Crystal	Symmetry	Method	Single-crystal elastic constant C44 [GPa]	Poisson's ratio ν_H in the Hill approximation
InSiS₃	#162	MACE-MPA-0+D3(BJ) (machine-learned potential)	6.44	0.274